ωB97M-V//ωB97X-D3(BJ) gives gaseous Mn(CO)(NH3) (name: ammine(carbonyl)manganese) (remark: not checked against measurements; spin-contaminated; a ground state's spin is unsure) an adiabatic electron affinity of 0.16 eV.

r2SCAN-D4//ωB97X-D3(BJ) gives gaseous FeF2(CO)3 (name: tricarbonyldifluoroiron) (remark: not checked against measurements; a ground state's spin is unsure; this method's vertical and adiabatic electronic energies are in an impossible order, so at least one is poor) an adiabatic electron affinity of 3.27 eV and an anion vertical detachment energy of 3.25 eV.

r2SCAN-D4//ωB97X-D3(BJ) predicts that gaseous IrCl2Br2 (name: dibromodichloroiridium) (remark: not checked against measurements; a ground state's spin is unsure; this method's vertical and adiabatic electronic energies are in an impossible order, so at least one is poor) has an adiabatic electron affinity of 4.28 eV.

ωB97M-V//ωB97X-D3(BJ) predicts that gaseous GaMe3(thf) (name: trimethyl(tetrahydrofuran)gallium) (remark: not checked against measurements; the ion is at best metastable; a dipole-bound anion wouldn't show in this basis) has an adiabatic electron affinity (the anion is in loosely held pieces) of -0.57 eV.

r2SCAN-D4//ωB97X-D3(BJ) gives gaseous Cr(CO)2 (name: dicarbonylchromium) (remark: a ground state's spin is unsure; this method's vertical and adiabatic electronic energies are in an impossible order, so at least one is poor) an adiabatic electron affinity of 0.78 eV.

ωB97M-V//ωB97X-D3(BJ) gives gaseous Rh(vtms) (name: (vinyltrimethylsilane)rhodium) (remark: not checked against measurements) an adiabatic electron affinity of 0.60 eV.

CCSD(T)//ωB97X-D3(BJ) gives gaseous GaMe2(nBu) (name: butyldimethylgallium) (remark: not checked against measurements; the ion is at best metastable) an adiabatic electron affinity of -0.04 eV and an anion vertical detachment energy of 0.71 eV.

ωB97M-V//ωB97X-D3(BJ) gives gaseous W(vtms)(CO)3 (name: tricarbonyl(vinyltrimethylsilane)tungsten) (remark: not checked against measurements) an adiabatic electron affinity (the anion is rearranged) of 1.42 eV.